| formula | system | theory | remark | adsorption energy prior to reaction (negative values indicate binding) [eV] |
|---|---|---|---|---|
| hydroxylated α-cristobalite SiO2(101) (single silanols, 4.9 OH/nm²) | reaction O-GaEt2* + N2H4 → O-GaEt(NHNH2)* + C2H6 (co-reactant's ligand exchange; following O-H* + GaEt3 → O-GaEt2* + C2H6; the grafted Ga is bonded to one O and one OH of the surface), simulation cell of area 1.63 nm² | RPBE//r²SCAN+rVV10 | not checked against measurements; includes a rearrangement of the surface | -0.70 |